Simulation summary

Calculations on potassium hexafluorotitanate(IV) in P6<sub>3</sub>mc, no. 186 with HSE yield a calculated E<sub>g</sub> (direct) of 7.21 eV.

Calculations on BAs grown at 900 °C (anion share 0.5) with Be at a doping level of 10^19 cm⁻³ with VASP (PBEsol with hybrid band edges) yield a log10 hole carrier concentration (cm-3) of 19.00, a log₁₀(solubility/cm⁻³) of 19.22 and a dopant supersaturation of -0.105 eV.

Calculations on CuTmS<sub>2</sub> in P2/m, no. 10 with r²SCAN (remark: 4f moments left out) yield a magnetization M of 0.00 Bohr magnetons per atom.

With r²SCAN, we obtain for CePdBi2 in P4/nmm a mass density of 10.32 g/cc, an E<sub>compound</sub> − E<sub>competing</sub> phases of 22 meV atom⁻¹, a cohesion energy of 3.91 eV per atom and a density of states at the Fermi level of 0.69 per eV per atom.

Calculations on Ga<sub>2</sub>SeS in R3m, no. 160 with rev-vdW-DF2 yield a mass density of 4.44 g/cc and an E<sub>compound</sub> − E<sub>competing</sub> phases of 10 meV atom⁻¹.

With r2SCAN+rVV10, we obtain for the rock salt mercury polonide(1 0 0) surface a specific surface energy of 0.37 J/m2.

With r²SCAN, we obtain for the ScPS(1 0 0) surface in Pnma, no. 62 a specific surface energy of 0.37 J/m2.

Calculations on 4H-SiC, doped with 10^18.65 cm⁻³ Al, grown at 1600 °C with anion share 0.7 with HSE06 defect energies in mass action (remark: in holes, at the solubility limit) yield a log10 of the maximum achievable doping in cm⁻³ of 18.21.

With r²SCAN, we obtain for Tl<sub>3</sub>SeBr in Pnma, no. 62 an atomic volume of 33.6 Å3/atom.

With r²SCAN, we obtain for KNa2CuO2 in I4mm a magnetization M of 0.00 Bohr magnetons per atom.

With HSE06+D3, we obtain for thallium oxychloride in Pmmn, no. 59 a calculated E<sub>g</sub> (direct) of 2.35 eV, a mass density of 6.99 g/cc and an E<sub>compound</sub> − E<sub>competing</sub> phases of 50 meV atom⁻¹.

Calculations on the Th<sub>2</sub>La(0001) surface in P6/mmm, no. 191 with GGA-PBE yield a work function of 2.99 eV.

Calculations on YVO4 in I41/amd with PET-OMat, on slabs that it relaxed and DFT didn't yield an average surface energy of the equilibrium crystal shape from slabs relaxed only with a machine-learning potential of 0.62 J/m2, a percentage of total facet area on the dominant form of the equilibrium habit, from slabs relaxed by a machine-learned force field (MLFF) alone of 64 %, an equilibrium crystal shape (ECS) flatness with MLFF-only slab relaxation of 1, a Wulff shape elongation (slabs relaxed with an MLIP only) of 1.74 and an ECS sphericity from surface slabs optimised with an ML potential alone of 0.84.

With r2SCAN+rVV10, we obtain for dolomite-type barium titanium borate a mass density of 4.24 g/cc, an E<sub>compound</sub> − E<sub>competing</sub> phases of 7 meV atom⁻¹ and a cohesion energy of 6.78 eV per atom.

Calculations on CaBaSiS<sub>4</sub> in Pnma, no. 62 with GGA-PBEsol yield an atomic volume of 25.8 Å3/atom.

With r²SCAN, we obtain for Ba2LuIn3O8 in Pmc21 a shallow-donor binding energy in the hydrogenic effective-mass approximation of 24.20 meV, an a<sub>B</sub>* of a hydrogen-like donor of 19.7 Å and a total (electronic + ionic) dielectric constant ε<sub>0</sub> for screening of a point charge of 14.9.